Compound  Space group  Method  Result
La-Co-Sn compound La5CoSn  P4/mmm  r2SCAN  Co magnetic moment 1.18 Bohr magnetons; Sn magnetic moment -0.06 Bohr magnetons
potassium cerium protactinium selenide K2CePa2Se6  C2/m  r²SCAN+rVV10  Ce magnetic moment 1.08 Bohr magnetons; Pa magnetic moment 1.20 Bohr magnetons
cesium sodium uranium telluride Cs3NaU2Te6  C2/m  r²SCAN+rVV10  U magnetic moment 2.24 Bohr magnetons
Ag3Ru(NH3)6(CN)6·2H2O  P-1  r²SCAN+rVV10  Ru magnetic moment 0.71 Bohr magnetons
Na-Eu-Pd-Sn compound NaEuPd2Sn4  Amm2  r2SCAN  Eu magnetic moment 6.81 Bohr magnetons
Fe-Pd-Cu compound Fe2Pd4Cu3  C2/m  r2SCAN  Fe magnetic moment 3.39 Bohr magnetons
rubidium potassium gadolinium fluoride RbK2GdF6  C2/m  r2SCAN  Gd magnetic moment 6.84 Bohr magnetons
iron germanide Fe3Ge  Fm-3m  r2SCAN  Ge magnetic moment -0.06 Bohr magnetons
zinc protactinium bromide ZnPaBr6  C2/m  r²SCAN+rVV10  Pa magnetic moment 0.97 Bohr magnetons
cesium plutonium chloride Cs3Pu2Cl8  P-1  r²SCAN+U  Pu magnetic moment 5.10 Bohr magnetons
cesium plutonium zirconium selenide Cs3Pu2ZrSe6  C2/m  r²SCAN+rVV10  Pu magnetic moment 5.01 Bohr magnetons; Zr magnetic moment 0.24 Bohr magnetons
Hf-Fe-In compound Hf3Fe2In  P4/mmm  r2SCAN  Fe magnetic moment 1.69 Bohr magnetons